Q: What does r2SCAN+rVV10 give for a vacuum-separated Hf₀.₅Zr₀.₅O₂ (112) slab containing 8 cation planes and constructed from the tetragonal structure (space group P42/nmc) (hkl relative to a 3.6 Å × 3.6 Å × 5.2 Å cell, alternating Hf and Zr cation planes, each surface covered with 3 H₂O per 37 Å² cell) (remark: not checked against measurements; it may have no barrier to the lower form; only metastable)?
A: The spacing between cation layers 1 and 2 (counted from the surface, mean of both faces) is 1.684 Å, the spacing between cation layers 2 and 3 (counted from the surface, mean of both faces) is 1.945 Å, the spacing between cation layers 3 and 4 (counted from the surface, mean of both faces) is 1.786 Å and the spacing between cation layers 4 and 5 (counted from the surface, mean of both faces) is 1.866 Å.